With r2SCAN+rVV10, we obtain for the reaction 1/2 H2(g) → H(surface) on Si(111), with one H on each top Si atom, after adsorbing 3.5 H per nm² (1.15 nm² cell) (remark: this method missed its lab check on metals; a rebuilt layer, which a real surface needn't reach) a mean reaction energy (from zero up to this coverage) of 0.18 eV and a mean reaction energy (from 1.7 per nm² up to this coverage) of 0.06 eV.